compound & symmetry & system & theory & remark & result \\
\hline
gas-phase dissociative electron attachment e⁻ + GeMeCl3 → GeCl3 + CH3⁻ & - & - & r2SCAN-D4//ωB97X-D3(BJ) & not checked against measurements & 0 K thermochemical threshold energy 3.19 eV \\
the gas-phase dissociation TaCl3Br2⁺ (rearranged) → TaCl3Br + Br⁺ & - & - & ωB97M-V//ωB97X-D3(BJ) & not checked against measurements & energy of dissociation at 0 K 4.93 eV \\
Co at the Ir(111)‖3C-SiC(111) coincidence interface, SiC being Si-terminated & - & solute at its lowest-energy site, one per 0.77 nm², with SiC strained 1.9% and 1.9% to fit a 4:3 surface-cell match at 30° rotation & DFT-r2SCAN & an idealized interface, with no sites tried inside the SiC & shortest Co-Ir distance from the solute 2.63 Å; shortest Co-C distance from the solute 2.85 Å; shortest Co-Si distance from the solute 2.98 Å; Bader charge on the Co solute atom 0.60 e; Hirshfeld-projected local moment on the Co impurity atom 1.99 Bohr magnetons; Voronoi atomic volume of segregated Co 14.6 Å³ \\
reaction Ru(cymene)(chd)* + O* → Ru(cyclo[C(C(CH3)2)CHCHC(CH3)CHCH])(chd)* + OH* on Ru(10-11) & - & chd: 1,3-cyclohexadiene, cymene: p-cymene & harmonic transition-state theory on r2SCAN+rVV10//rev-vdW-DF2 & the same calculation in rev-vdW-DF2 missed its lab check on barriers & log10 of the forward rate coefficient in s⁻¹ per surface site at 200 °C, for unit coverages of the reactants -1.5; log10 of the forward rate coefficient in s⁻¹ per surface site at 300 °C, for unit coverages of the reactants 1.0; log10 of the forward rate coefficient in s⁻¹ per surface site at 400 °C, for unit coverages of the reactants 2.7; log10 k$_b$ (s⁻¹ per site, unit coverages) at 300 °C -24.0 \\
amorphous InGaZnO_x (In/Ga/Zn molar ratio 2/2/1) & - & O atom (bonded to 1 In and 2 Ga at 1.85 to 2.15 Å), no defects, quench #5 & HSE06 on r2SCAN geometries & such values missed their lab check; a learned potential made the glass & nuclear quadrupole coupling constant C_Q of ¹⁷O 5.65 MHz \\
reaction SiI* + H* → HI* + Si* on Si-terminated TiSi(210) (axes b < c < a) & - & - & RPBE//rev-vdW-DF2 & not checked against measurements & reaction energy for separately adsorbed reactants and products 0.76 eV \\
the reaction Si2H6* → 2 SiH3* on Si-terminated C54-TiSi2(111) precovered with 4.4 CH3CH(CH3)O per nm² & - & 1.36 nm² cell & r2SCAN+rVV10//rev-vdW-DF2 & the same calculation in rev-vdW-DF2 missed its lab check on clean surfaces' barriers; the surface itself rearranges; an adsorbed state may be short-lived; the layer has a lower arrangement that the search missed; counts from the reactant's rearranged layer; the top may be too high, as its layer is in a higher form than the reactant's; the search may have missed a lower arrangement of the layer; only an estimate, as no saddle converged & transition-state energy relative to the separately adsorbed products 0.50 eV \\
OH-terminated a-MoO$_3$ (4.1 OH/nm²) as a model for molybdenum native oxide & - & reaction O-H* + MoO2Cl2 → O-MoO2Cl* + HCl, lateral cell area 1.46 nm², under 10 Pa of gas & transition-state theory on ωB97M-V//r2SCAN+rVV10 & r2SCAN+rVV10 missed its lab check on sticking probabilities; an upper limit; from a constrained structure, not a true saddle; one patch of a glass that a learned potential made; with estimated vibrations & Arrhenius parameter E$_a$ for the rate constant from the adsorbed state at 250 °C 1.01 eV; common logarithm of the forward reaction rate coefficient (per second, from the adsorbed state) at 250 °C 3.4; log10 of the reaction probability at 250 °C -8.6 \\
amorphous In-Zn oxide (In:Zn = 1:3) & - & O atom (bonded to 2 In and 2 Zn; 3.41 Å from the defect) at an O vacancy (charge +2; the missing O was bonded to 4 In; nearest metals In at 2.2 Å, In at 2.5 Å, In at 2.6 Å, In at 2.6 Å and Zn at 2.9 Å) & DFT-r2SCAN & not checked against measurements; a learned potential made the glass; without the cell's charged background, about 0.2 eV higher per unit of positive charge; with the core hole its sign may differ & initial-state O 1s core-level shift (CLS) from the mean O binding energy in the defect-free film 0.76 eV; initial-state chemical shift of the O 1s XPS binding energy from the same atom's defect-free value 0.27 eV \\
diamond cubic Si & Fd-3m & Sn on Si's site next to interstitial Si, charge +1, spin 1/2, about Cs symmetry & PBEsol on HSE06 geometries & this charge is never the stable one & net unpaired spin on all silicon atoms combined 0.99 electrons; net unpaired spin on all tin atoms combined 0.01 electrons \\
an extra Ru atom in porous organosilicate glass (SiCOH) with two methyl groups to three Si & - & Fermi level at mid-gap & HSE06 on r2SCAN geometries & not checked against measurements; the glass is a bond-switching model & energetically favoured charge state 0.00 e \\
a-InGaZnO$_4$ (cooling rate 270 K/ps) & - & O atom (bonded to 1 In, 1 Ga and 1 Zn; 3.40 Å from the defect) at interstitial H (charge -1; as a hydroxyl; nearest metals Ga at 2.2 Å, Ga at 2.3 Å, Ga at 2.6 Å, Zn at 2.7 Å and Ga at 2.8 Å) & HSE06 on r2SCAN geometries & such values missed their lab check; a learned potential made the glass; metals trap two of the electrons, and in HSE06 such forms are almost never as stable as charge +1; includes a lasting rearrangement of the glass & nuclear quadrupole coupling constant C_Q of ¹⁷O 5.34 MHz \\